First-principles data

formula; case; theory; remark; polarization switching barrier [meV per formula unit]
Al,Ta-codoped polar orthorhombic Hf0.5Zr0.5O2 (Pca2₁) with 3.12% Al and 3.12% Ta on the cation sites; stress-free, one quasi-random Hf15Zr15AlTaO64 cell, lowest unconstrained path found for polarization reversal in 32 formula units; r2SCAN; not checked against measurements; 39.6